Calculated properties

r2SCAN+rVV10 predicts that a free-standing wurtzite (P6_3mc) AlN(0001) slab with 7 cation layers (2×2 supercell, 3 OH⁻ added on the face P points toward and 3 H⁺ on the opposite face, 1 substitutional La_Al per 33 Å² in the middle layers) (remark: not checked against measurements) has a mean CN_eff(La) of 4.0, a mean La–ligand bond length of 2.239 angstrom, an average Bader charge of La of 1.74 e and an average change in bond vectors far from the dopants of 0.03 angstrom.